Simulation summary

With LDA, we obtain for In2Cd3GeO8 (Cm) an electron band mass of 0.15 m0. With rSCAN, we obtain for WY2O6 (Cmce) (remark: doubtful) an electron band mass of 0.47 m0. With PBE, we obtain for Hf2AgLaO6 (P4/mmm) an electron band mass of 0.43 m0. Calculations on Na2H2SbCl (Pm) with PBE yield an electron band mass of 0.19 m0. With PBE, we obtain for GeSiN2O (P21) ((100) plane strained biaxially by -1.5%) an electron band mass of 0.43 m0. Calculations on Ti3GeO8 (P3m1) with optB88-vdW yield an electron band mass of 1.36 m0. Calculations on Cs2S3 (Cmc21) (shear strain of +1.8% between the [010] and [001] directions) with r2SCAN+rVV10 yield an electron band mass of 0.65 m0. With revPBE, we obtain for LiCsSO (P3m1) an electron band mass of 0.68 m0. With PBEsol, we obtain for Ti2SrBaO6 (Fm-3m) (-1.5% axial strain in the [111] direction) an electron band mass of 0.54 m0. With r2SCAN, we obtain for Rb2TaNbO6 (Pmm2) an electron band mass of 0.57 m0. Calculations on AlSiGeNbO8 (I-4m2) with r2SCAN yield an electron band mass of 1.92 m0. Calculations on HfGeSi2O8 (Pmmm) (at 20 GPa) with PBEsol yield an electron band mass of 0.53 m0. Calculations on SnGeS3Se (P1) ((001) plane strained biaxially by +3%) with r2SCAN yield an electron band mass of 0.41 m0. Calculations on open-framework Si (Si24) (Cmcm) (-1.2% uniaxial strain along [010]) with SCC-DFTB (tight binding) yield an electron band mass of 0.40 m0. As measured, unstrained Si (phase not stated) has an electron mass of 0.19 m_e (lowest value of the anisotropic mass). With LDA, we obtain for Sn2YKO6 (I-42m) an electron band mass of 0.30 m0. Calculations on hexagonal delafossite ScCuO2 ((0001) plane strained biaxially by -3%) with PBE (remark: doubtful) yield an electron band mass of 0.69 m0. Calculations on TiSiC2 (P3m1) (+1.5% biaxial strain parallel to (0001), zero out-of-plane strain) with r2SCAN+rVV10 (remark: doubtful) yield an electron band mass of 0.30 m0. With WC, we obtain for a sheet of BiSbTe3 (+3% biaxial strain in its plane) an electron band mass of 0.09 m0. Calculations on a 2D form of ReVTe4 with PBEsol yield an electron band mass of 0.55 m0. Calculations on orthorhombic CrNa2O4 with r2SCAN (remark: doubtful) yield an electron band mass of 3.28 m0. With PBEsol, we obtain for CuLi2RbO2 (I4mm) an electron band mass of 0.71 m0. Calculations on ordered Mo0.5W0.5O3 (P4mm) with LAK (remark: doubtful) yield an electron band mass of 0.29 m0. Calculations on Cd3ZnTe2Se2 (Cmm2) with PBE yield an electron band mass of 0.05 m0. With PBE+D3(BJ), we obtain for CdCsF2I (Pmmm) ((001) plane strained biaxially by +1%) an electron band mass of 0.35 m0. With LDA, we obtain for AlPO4 (P3121) (lattice fixed to that of FePO4) an electron band mass of 0.53 m0. With PBE, we obtain for ordered Sn0.2Si0.8C (R3m) ((0001) plane strained biaxially by -0.5%) an electron band mass of 0.39 m0. With PBE, we obtain for Be2YN2Cl (P-6m2) (on the lattice of Be2ScN2Cl) an electron band mass of 0.97 m0. With PBEsol, we obtain for KTaO3 (Pm-3m) (-4.5% uniaxial strain along [111], other dimensions held) (remark: doubtful: the result may have an error that comes from the set-up or the analysis) an electron band mass of 0.38 m0. In experiments on unstrained KTaO3 (perovskite, Pm-3m), the electron mass is 0.8 m_e (density-of-states, Seebeck coefficient). With r2SCAN, we obtain for GaInO3 (Cm) (-1.6% axial strain in the [001] direction) an electron band mass of 0.22 m0. Calculations on ZnCd5S3Se3 (P3m1) with PBEsol yield an electron band mass of 0.08 m0. With PBE+D3, we obtain for rhombohedral CsGeCl3 (R3m) an electron band mass of 0.31 m0. Calculations on rock-salt SrO with WC yield an electron band mass of 0.49 m0. When it is measured, the electron mass is 0.77 m_e (polaron, Hall mobility).